Calculated properties

crystal & case & theory & remark & q_Bader(ads) [e] & adsorption-induced work function change [eV] & highest harmonic vibrational frequency of the adsorbate [cm⁻¹] \\
\hline
Mo(C6H6) adsorbed on Mo(321) precovered with 16.2 O per nm² & 1.11 nm² cell & rev-vdW-DF2 & an adsorbed state may be short-lived & 1.62 & -2.49 & 3123 \\